formula; case; method; remark; energy barrier for the molecule to penetrate the adlayer, relative to the gas phase [eV]
Mo((CH3)3CN)2(N(CH3)2)2 adsorbed on Si-terminated tetragonal MoSi2(112) precovered with 4.8 CH3 per nm²; surface cell area 1.65 nm²; RPBE//rev-vdW-DF2; "a rough estimate, and no saddle; the path's top lies elsewhere"; 7.11